Calculated properties

SiH3 on the Si-terminated CoSi2(111) surface with a precoverage of 3.4 EtCp per nm², slab area 1.49 × 10⁻¹⁴ cm² per cell / rev-vdW-DF2 (remark: the surface itself rearranges; the layer has a lower arrangement that the search missed) / q_Bader(ads) -0.05 e / ΔΦ_ads 0.34 eV / highest harmonic wavenumber of the adsorbate 2067 cm^-1
atomic Cl adsorbed on Rh(111) precovered with 9.9 AlCl per nm², 1.01 nm² cell / rev-vdW-DF2 (remark: the layer rearranges into a higher form than its reference, and a lower one may exist) / q_Bader(ads) -0.37 e / ΔΦ_ads 0.22 eV / highest harmonic wavenumber of the adsorbate 241 cm^-1